- RuNiSn8 in I-4c2: rev-vdW-DF2 formation energy per atom -0.13 eV atom⁻¹
- SnSeTe, 2D form, isotropic in-plane strain of +1.2%: r²SCAN energy difference ΔE with respect to the unstrained lattice 2.243 meV per atom, mean normal membrane stress (tension positive) 0.830 N/m